Compound & Symmetry & Case & Method & Mean outward shift of the defect site's first shell of neighbours [Å] & Largest shift of a host atom [Å] \\
\hline
Zr2Ti6Si7Ge & Cm & neutral Zr vacancy, 32-atom cell & r2SCAN & -0.110 & 0.184 \\